Formula & Space group & Method & V/N [Å³ per atom] \\
\hline
ZrTa2 & Fd-3m & DFT (PBE) & 20.4 \\